DFT results

crystal & case & functional & remark & axial component b of the ¹⁰⁷Ag hyperfine tensor (A$_{∥}$ = A$_{iso}$ + 2b) [MHz] \\
\hline
beta-Ga$_{2}$O$_{3}$ & point defect $\mathrm{Ag_{Ga}}$, charge 0, spin 1, on the Ga site with 6 O at a mean 2.00 Å, about Cs symmetry, nucleus: Ag with 6 O at 2.08 to 2.18 Å, part of the defect and with the most spin & PBEsol on HSE06 geometries & transition-metal guests' couplings missed their lab check; the orbital term is left out, and may be large & 2.64 \\